Simulation summary

When O substituting for N in Mn3GaN [R-3m] (1 in 7) is calculated with LDA, the DOS within ~0.4 eV of EF is 0.809 states/eV per atom, the near-EF spin polarization is -9.88 %, the total magnetic moment per cell is 21.21 μ_B and the largest local spin magnetic moment μ_spin is 1.111 μ_B.
We ran r2SCAN on Y6Co3Pd2AuC3 [C2/m] and found that its avg. distance from Pd to its 8 NNs is 3.060 angstrom and its avg. distance from Au to its 8 NNs is 3.082 angstrom.
When cubic Pb3ZnS4 [Pm-3m] is calculated with r2SCAN (remark: doubtful: the cell and its end members may not have kept one structure), the alloy formation enthalpy from the Fm-3m parent compounds PbS and ZnS is 155.2 meV/atom.
When Ra2ScWO6 [Fm-3m] is calculated with HSE03, the DOS within ~0.4 eV of EF is 0.264 states/eV per atom.
We ran r2SCAN on the (100) facet of monoclinic CdAs2 [P2_1/c] (9.6 Å film) and found that its ionisation energy is 4.36 eV.
We ran PBEsol on the (110) facet of triclinic La6CN2 [P-1] (6.2 Å film) and found that its DOS within ~0.2 eV of EF is 1.008 states/eV per atom.
We ran PBEsol on Pt substituting for Ag (next to 2 Ag and 11 Co) in Co5NiAg2 [Cm] (1 in 6) and found that its substitution energy is -1.04 eV.
We ran HSE06 on a silver substitutional on zinc (site 1 of 3) in rhombohedral Zn5HgTe6 [R3] (1 in 10) and found that its calculated maximum bandgap in the neighbourhood of the Fermi energy is 1.533 eV and its calculated energy separation between the highest filled and lowest empty states is 0.000 eV.
When the (001) facet of tetragonal Co8Mo [I4/mmm] (3.5 Å film) is calculated with HSE06, the calculated band-gap energy is 0.00 eV.
We ran HSE06 on tetragonal YB4 [P4/mbm] and found that its DOS within ~0.4 eV of EF is 0.095 states/eV per atom.
We ran PBEsol on the (11-20) facet of hexagonal PtMnGe [P-6m2] (8.5 Å film) and found that its workfunction is 4.70 eV.
When the (110) facet of tetragonal Fe3Mn [P4/mmm] (3.9 Å film) is calculated with PBEsol, the surface formation energy is 3.06 J/m^2.